LaPdPtGa (P-3m1)
functional: DFT-r2SCAN
L* value: 71
CIELAB a*: 7
CIELAB b* (+ yellow, − blue): -1
chroma (C*_ab): 7

IrPdPt2 (#123)
functional: DFT-r2SCAN
L* value: 90
CIELAB a*: 0.00
CIELAB b* (+ yellow, − blue): 3
chroma (C*_ab): 3

Ta2Ni3B2 (#65)
functional: DFT-r2SCAN
L* value: 79
CIELAB a*: 3
CIELAB b* (+ yellow, − blue): 3
chroma (C*_ab): 4

Sc2MgNi2 (#127)
functional: DFT-r2SCAN
L* value: 78
CIELAB a*: 4
CIELAB b* (+ yellow, − blue): 0.00
chroma (C*_ab): 4

LaCu9Al4 (#140)
functional: DFT-r2SCAN
L* value: 80
CIELAB a*: 2
CIELAB b* (+ yellow, − blue): 0.00
chroma (C*_ab): 2

Sc6Ir2Ga (Immm)
functional: DFT-r2SCAN
L* value: 77
CIELAB a*: 0.00
CIELAB b* (+ yellow, − blue): 4
chroma (C*_ab): 4

Ca4MgZnGa2 (#166)
functional: DFT-r2SCAN
L* value: 80
CIELAB a*: -3
CIELAB b* (+ yellow, − blue): -6
chroma (C*_ab): 6

TaRu2P (#62)
functional: DFT-r2SCAN
L* value: 80
CIELAB a*: 0.00
CIELAB b* (+ yellow, − blue): -2
chroma (C*_ab): 2

Y6SnTe2Se3 (C2/m)
functional: r2SCAN+rVV10
L* value: 62
CIELAB a*: 2
CIELAB b* (+ yellow, − blue): -4
chroma (C*_ab): 5

TiFe6Ge (#123)
functional: DFT-r2SCAN
L* value: 77
CIELAB a*: 2
CIELAB b* (+ yellow, − blue): -1
chroma (C*_ab): 2

Ca6Ge2ON (#225)
functional: DFT-r2SCAN
L* value: 58
CIELAB a*: -4
CIELAB b* (+ yellow, − blue): -7
chroma (C*_ab): 8

La2Ir2Si2B (#12)
functional: DFT-r2SCAN
L* value: 72
CIELAB a*: -1
CIELAB b* (+ yellow, − blue): 0.00
chroma (C*_ab): 1

Ba2Pd6AuP (C2/m)
functional: DFT-r2SCAN
L* value: 76
CIELAB a*: 1
CIELAB b* (+ yellow, − blue): 1
chroma (C*_ab): 1

ScFeAl (Imma)
functional: DFT-r2SCAN
L* value: 78
CIELAB a*: 0.00
CIELAB b* (+ yellow, − blue): 5
chroma (C*_ab): 5

Pd4CuIn3 (#123)
functional: DFT-r2SCAN
L* value: 80
CIELAB a*: 6
CIELAB b* (+ yellow, − blue): 13
chroma (C*_ab): 15

Th8In (I4/mmm)
functional: DFT-r2SCAN
L* value: 90
CIELAB a*: 0.00
CIELAB b* (+ yellow, − blue): -1
chroma (C*_ab): 1

Y6AsN2S2 (#12)
functional: DFT-r2SCAN
L* value: 61
CIELAB a*: 12
CIELAB b* (+ yellow, − blue): 5
chroma (C*_ab): 13

Sc5PtGa4 (#123)
functional: DFT-r2SCAN
L* value: 80
CIELAB a*: -1
CIELAB b* (+ yellow, − blue): 4
chroma (C*_ab): 4

CoAsTe (Pmn21)
functional: DFT-r2SCAN
L* value: 78
CIELAB a*: 0.00
CIELAB b* (+ yellow, − blue): -1
chroma (C*_ab): 1

ZrRu4Sn3 (#139)
functional: DFT-r2SCAN
L* value: 75
CIELAB a*: -2
CIELAB b* (+ yellow, − blue): 0.00
chroma (C*_ab): 2

Rh6Zn5Al (#65)
functional: DFT-r2SCAN
L* value: 74
CIELAB a*: -1
CIELAB b* (+ yellow, − blue): -3
chroma (C*_ab): 3

Mg4Ga5 (#12)
functional: DFT-r2SCAN
L* value: 90
CIELAB a*: -1
CIELAB b* (+ yellow, − blue): -2
chroma (C*_ab): 2

ScMg3Pd2 (#26)
functional: DFT-r2SCAN
L* value: 85
CIELAB a*: 0.00
CIELAB b* (+ yellow, − blue): 6
chroma (C*_ab): 6

BaAg4Sb2 (#136)
functional: DFT-r2SCAN
L* value: 76
CIELAB a*: 1
CIELAB b* (+ yellow, − blue): 2
chroma (C*_ab): 3